[DD-PBE0 on HSE06 geometries] 4H-SiC [P63mc], P on C's site next to a vacancy of C, 4H polytype, charge 0, spin 1/2, on the hexagonal site of C and the quasi-cubic site of C, about Cs symmetry, nucleus: C with 4 Si at 1.88 to 1.92 Å, 1.92 Å from the atom with the most spin, mean of 2 alike (remark: this charge is never the stable one): ¹³C isotropic hyperfine parameter a_iso = 31.8 MHz, b(¹³C) (where A∥ = a + 2b) = 7.28 MHz, net unpaired spin inside the atomic Voronoi polyhedron = 0.072 electrons
[hybrid DFT (HSE06)] C [Fd-3m], interstitial N, charge 0, spin 1/2, about C2v symmetry, nucleus: C with 4 C at 1.50 to 1.55 Å, 3.54 Å from the atom with the most spin, mean of 4 alike: ¹³C isotropic hyperfine parameter a_iso = 9.62 MHz, b(¹³C) (where A∥ = a + 2b) = 1.20 MHz, net unpaired spin inside the atomic Voronoi polyhedron = 0.008 electrons, s contribution to the site's PAW-sphere spin magnetisation = 0.001 electrons, integrated p spin density inside the atomic PAW sphere = 0.004 electrons